Calculated properties

r2SCAN, from the optical spectrum run on orthorhombic PtTe8 [No. 69] finished: intraband plasma frequency = 2.55 eV
r²SCAN run on rhombohedral K7Th6F31(02-21) [No. 146] (remark: perhaps lowered by a distortion) finished: γ_surf = 0.51 J/m²
r²SCAN run on orthorhombic NaW3O8 [No. 38] finished: G = 100 GPa, tensile modulus = 260 GPa
r²SCAN run on orthorhombic GeOF2 [No. 33] finished: ΔE_f = -2.24 eV/atom
r²SCAN run on monoclinic KCaVO4 [No. 14], temperature: 300 finished: phonon thermal conductivity along the c axis at 300 K from r2SCAN Boltzmann transport calculations = 0.84 W/mK
r²SCAN run on orthorhombic magnesium antimonide (Mg3Sb2) [No. 43], (011) facet finished: γ_surf = 0.44 J/m²
HSE run on monoclinic Sc2Si4O11 [No. 15] finished: calculated energy band gap = 6.63 eV
r²SCAN run on monoclinic NaB5C10N5 [No. 8] finished: total magnetic moment per atom = 0.00 μB/atom